PBEsol ΔSCF on HSE06 geometries gives a Si atom (bonded to 4 O at 1.60 to 1.63 Å; 3.0 Å from the defect's centre; 5.7 Å into the amorphous SiO2 from the interface) at a Si dangling bond (backed by three O) (charge 0; spin moment 1 μB; 3.3 Å into the amorphous SiO2 from the interface) in a stack of atomistic model 4 of SiO2 on the (001) surface of silicon (remark: atoms' shifts narrowly missed their lab check; one small model of the interface; the frozen core made Si's shifts 12% too large in test molecules) an initial-state Si 2p binding energy shift relative to the same atom in the defect-free structure of 0.03 eV and a final-state relaxation contribution to the Si 2p BE shift vs. the same atom with no defect of -0.07 eV.
r²SCAN gives C on Si's site next to interstitial H in beta-Si3N4 in P63/m (net spin 0 μB at charge +1 and 1 μB at charge 0) (remark: one charge is never the lowest (negative U); such values missed their lab check) a Franck–Condon relaxation energy in charge state +1 after a vertical transition from charge state 0 of 1.20 eV and a Franck–Condon relaxation energy in charge state 0 after a vertical transition from charge state +1 of 0.98 eV.
LAK ΔSCF on r2SCAN geometries gives a Ga atom (neighbours O at 1.82, 1.83, 1.83 and 1.89 Å; nearest metal In at 3.00 Å) in amorphous In-Ga-Zn oxide (In:Ga:Zn = 5:1:3) (defect-free, quenched sample 3) (remark: not checked against measurements; a learned potential made the glass) a Ga 2p core-level binding energy shift relative to the Ga average in the defect-free film of -0.28 eV.
rev-vdW-DF2 predicts that surface-bound CH3O on the (111) facet of nickel (surface cell area 0.85 nm²) (remark: not checked against measurements) has an integral formation energy per adsorbate at 9.4 nm⁻² coverage, vs. CH4(g), H2O(g) and H2(g) of 1.07 eV and an integral formation energy per adsorbate at 10.6 nm⁻² coverage, vs. CH4(g), H2O(g) and H2(g) of 1.26 eV.
r2SCAN + Boltzmann transport with a constant mean free path predicts that ScNi4As2 in #136 (r2SCAN-relaxed structure) (remark: not checked against measurements) has a transverse orbital magnetoresistance Δρ/ρ at Bλ = 100 T nm (averaged over three axes) of 2.9 %, a transverse orbital magnetoresistance Δρ/ρ at Bλ = 1000 T nm (averaged over three axes) of 54 %, a longitudinal orbital magnetoresistance Δρ/ρ at Bℓ = 100 T nm, averaged over three axes of 1.5 % and a longitudinal orbital magnetoresistance Δρ/ρ at Bℓ = 1000 T nm, averaged over three axes of 19 %.
RPBE//rev-vdW-DF2 predicts that decomposition of adsorbed HCOOH to adsorbed HCO and adsorbed OH on the W(110) surface (remark: not checked against measurements) has a ΔE_r (each adsorbed species calculated separately) of -1.38 eV.
ωB97X-D3(BJ) predicts that gaseous ZrCpCl3 (name: trichloro(cyclopentadienyl)zirconium) has a charge on the Zr atom from Hirshfeld population analysis (HPA) of 0.54 e, a charge on the Cp moiety from Hirshfeld population analysis of 0.10 e and a charge on each chlorine atom by Hirshfeld partitioning of -0.21 e.
optB88-vdW//r2SCAN+rVV10 gives H2O adsorbed on a full inhibitor layer of iodoethane (bound by EtI → C2H5* + I*; 2.7 per nm²) on clean (111) surface of copper (1.48 nm² supercell) (remark: r2SCAN+rVV10 missed its lab check on layers' densities and losses) an adsorption energy of the intact molecule, negative when bound of -0.05 eV.
transition-state theory with Eckart tunneling on PBE0-D3(BJ)//ωB97X-D3(BJ) predicts that the gas-phase oxidative addition Ru(CO)3 + CH4 → RuH(CH3)(CO)3 (remark: the same calculation in ωB97M-V missed its lab check on rates; part of the path wasn't followed, so the barrier may be higher; overstated, as the saddle lies below the reactants; may be far slower at low pressure) has a decadic logarithm of the reaction rate constant in cm³ per molecule per second at 100 °C in the high-pressure limit of -13.0, a decadic logarithm of the reaction rate constant in cm³ per molecule per second at 200 °C in the high-pressure limit of -13.0, a decadic logarithm of the reaction rate constant in cm³ per molecule per second at 300 °C in the high-pressure limit of -13.0 and a decadic logarithm of the reaction rate constant in cm³ per molecule per second at 400 °C in the high-pressure limit of -12.9.
RPBE predicts that Sb on Si sites at the (211) twin boundary in C11b MoSi2 (A = 0.85 nm² per solute) (remark: not checked against measurements) has a Rice-Wang ΔW_sep per solute, no solute migration to a better surface site after cleavage (< 0 embrittling) of -1.08 eV.
DD-PBE0 gives O_i defect in amorphous In-Zn oxide, cation ratio In:Zn = 1:5 (at a site where it rests at charge 0 as a peroxide ion, with O bonded to In at 2.16 Å, In at 2.21 Å, and O bonded to Zn at 1.97 Å, Zn at 2.00 Å) (remark: a learned potential made the glass; not checked against measurements, and a related check on crystals missed; one site in one model) a (2−/0) CTL below the CBM of 1.08 eV and a (2−/0) CTL above the VBM of 1.61 eV.
PBEsol ΔSCF on r2SCAN+rVV10 geometries gives a Cl atom (in Cl3Hf; bonded to Hf; one of 3 alike) of the adsorbed product of the step O-H* + HfCl4 → O-HfCl3* + HCl on (111)-oriented silicon with its outermost atoms capped 1:1 by OH (areal coverage of 0.87 per square nanometer) (remark: its lab check passed, but had no case like this; an idealized termination; the product may have lower forms) a Cl 2p3/2 BE (vs. E_vac of the adsorbate-free surface, one-point calibration to experiment) of 203.01 eV.
HSE06 ΔSCF on r2SCAN geometries gives an O atom (neighbours In at 2.09 Å (which has 5 O), In at 2.12 Å (5 O), In at 2.15 Å (4 O); 2.46 Å from the defect) at an O vacancy (charge 0; the missing O was bonded to 3 In; nearest metals In at 1.7 Å, In at 1.9 Å, In at 2.0 Å, Zn at 3.1 Å and Zn at 3.4 Å) in amorphous InGaZnO4 with a low mass density of 4.75 g cm⁻³ (remark: not checked against measurements; a learned potential made the glass) an O 1s core-level binding energy shift relative to the O average in the defect-free film of -0.78 eV.
PBE0-D3(BJ)//ωB97X-D3(BJ) gives the gas-phase dissociation disilazane → SiH3NH + SiH3 (remark: not checked against measurements) a BDE(0 K) of 4.43 eV.
GGA-PBEsol gives the band of the Si-O stretch of O bonded to Hf and Si (mixed with the Hf-O stretch of O bonded to Hf and Si; motion of the slab's own bonds; one mode per cell) at the reacting site after the step O-HfCl3* + H2S → O-HfCl2(SH)* + HCl (earlier: HfCl4 binds at O-H and loses Cl as HCl) on hydroxylated (101) face of α-cristobalite SiO2 with 4.9 OH nm⁻² present as single silanols (cell area 1.6 nm²) (remark: such values missed their lab check in r2SCAN+rVV10; the product may have lower forms) a harmonic frequency of 1008 cm^-1.
ωB97M-V//r2SCAN+rVV10 gives AlCl3 adsorbed on GaN(10-10), with one OH on each top Ga and one H on each top N (coverage 1.01 per nm², intact) (remark: not checked against measurements; counts from the monomer, though the vapour can be largely dimers; at best metastable, as a reacted form is lower in r2SCAN+rVV10) an adsorption energy E_ads (negative = exothermic) of -2.40 eV.